DFT results

amorphous Ni<sub>60</sub>Nb<sub>40</sub> with one Nb atom replaced by Ta, averaged over sites by DFT (r2SCAN) (remark: this method missed its lab check; a learned potential made the glass; only 2 sites gave a value; sites were chosen for an easy hop of the host's atom) → vacancy-mechanism activation energy referenced to Nb self-diffusion, ΔE<sub>m</sub> − E<sub>b</sub> with E<sub>b</sub> positive for attraction 0.13 eV